r²SCAN+rVV10 with HSE06 band edges predicts that Ti_{Ga} in cubic gallium antimonide (remark: this method missed its lab check) has a highest stable charge of 1 e and a lowest stable charge of -1 e.